InGaZnO₄ glass, reaction Ga-O + NH3 → Ga-NH2 + H-O of one molecule with one Ga-O bond, at one 1.85 Å bond picked for a low product, with the attacked Ga bonded to 5 O, and the leaving O to 1 Ga and 2 In at angles of 97° and 150° to the bond, with the molecule beside it, before it reacts / r²SCAN+rVV10 (remark: a learned potential made the glass; other bonds change too) / partial charge of the attacked gallium from Bader analysis 1.92 e / net Bader charge on the departing O -1.31 e / Bader charge on the N atom of the molecule -1.32 e / Bader charge q(H) of the transferred atom 0.42 e